First-principles data

- bare W(110) surface, reaction HfCp(NMe2)3 → C11H22HfN3* + H* (by C-H scission; HfCp(NMe2)3 = (cyclopentadienyl)tris(dimethylamido)hafnium) at a full inhibitor layer of benzaldehyde (bound by benzaldehyde → C7H5O* + ½ H2; 2.0 per nm²), less one molecule per cell,, 1.48 nm² cell: r2SCAN+rVV10 (remark: an unconfirmed saddle) reacting C-H distance at the transition state 1.54 angstrom, reacting H-W distance at the transition state 1.83 angstrom, reacting C-W distance at the transition state 2.31 angstrom